HSE12s run on AlB2PAs2(100) surface (Imm2, no. 44), 8.8 Å thick layer finished: E_vac − E_CBM = 4.59 eV
DFT-HSE06 run on CuGaTe2 (copper gallium telluride), (110) film, ~8 Å thick finished: E_vac − E_CBM = 3.67 eV
DFT-PBEsol run on ordered Mg0.5Cd0.5S0.5Se0.5(010) surface (Cm, no. 8), 6.3 Å thick layer finished: E_vac − E_CBM = 3.69 eV
HSE06@PBE run on wurtzite AlP (P63mc), (11-20) surface, 3.9 Å film finished: E_vac − E_CBM = 3.41 eV
DFT-r2SCAN run on K4AgCl5 (I4), (100) surface, 4.8 Å film finished: E_vac − E_CBM = 1.77 eV
DFT (LDA) run on Sn4GeSSe9 (Cm), sheet, 1 layer (remark: doubtful) finished: E_vac − E_CBM = 5.68 eV
OFR2 run on ordered Sn0.5Ge0.5Te(100) surface (Fdd2, no. 43), 19.4 Å thick layer finished: E_vac − E_CBM = 4.15 eV
DFT-r2SCAN run on Zn3SSe2 (I-4m2), (100) surface, 5.9 Å film finished: E_vac − E_CBM = 3.45 eV
rMS-RPBEl run on Ba2SrWO6(010) surface (C2/m, no. 12), 12.0 Å thick layer finished: E_vac − E_CBM = 1.69 eV
HISS run on orthorhombic indium tungstate(100) surface, 13.5 Å thick layer finished: E_vac − E_CBM = 3.56 eV
WC run on ordered In0.6Ga0.4P(010) surface (Imm2, no. 44), 10.1 Å thick layer finished: E_vac − E_CBM = 3.97 eV
DFT-PBEsol run on NiO2, F substituting for O in a sheet, 1 in 24 finished: E_vac − E_CBM = 6.91 eV
HSE12 run on LiTiSi2O6 (C2/c), (001) surface, 5.0 Å film finished: E_vac − E_CBM = 4.01 eV
DFT-r2SCAN run on Sn2TeSe6, neutral point defect Sn_Se (next to 1 Sn and 2 Te) in a sheet, 27 atoms/cell (remark: doubtful) finished: E_vac − E_CBM = 4.88 eV
DFT-PBEsol run on BaTiS4(110) surface (C2/c, no. 15), 12.7 Å thick layer finished: E_vac − E_CBM = 3.53 eV
r²SCAN+D3(BJ) run on InS (indium monosulfide) (R-3m, no. 166), sheet, layer number N = 1 finished: E_vac − E_CBM = 4.42 eV
MGGAC run on In2Al3Sb5 (I-4m2), (100) surface, 4.5 Å film finished: E_vac − E_CBM = 3.64 eV
DFT-r2SCAN run on LaTlSeTe (R3m), (11-20) surface, 4.5 Å film finished: E_vac − E_CBM = 2.59 eV
DFT (LDA) run on ordered K0.5Na0.5GeAs, (11-20) film, ~8 Å thick finished: E_vac − E_CBM = 2.69 eV
r²SCAN+D3(BJ) run on Cd2STe (Pmn21), (100) surface, 8.7 Å film finished: E_vac − E_CBM = 3.87 eV
DFT-HSE06 run on Cd2ZnTe3 (C2), (100) surface, 6.7 Å film finished: E_vac − E_CBM = 3.42 eV
DFT-HSE06 run on HgZn2S3, (11-20) film, thickness t ≈ 8 Å (ordered-cell indices), Se substitution at the outermost S sites finished: E_vac − E_CBM = 3.77 eV
vdW-DF-C09 run on In2GaP2Sb(010) surface (Imm2, no. 44), 18.8 Å thick layer finished: E_vac − E_CBM = 3.87 eV
r²SCAN+D4 run on LaH2Cl (R-3m, no. 166), sheet, thickness of 3 layers finished: E_vac − E_CBM = 3.85 eV